Simulation summary

Calculations on a 2D slab of S3 Se3 Sn2 Ti1 (R3, #146) (2 layers) with r²SCAN+D3(BJ) yield a cleavage energy of 0.32 J/m2. Calculations on a 2D slab of As2 Se3 with DFT-PBEsol yield an ionization energy of 5.20 eV.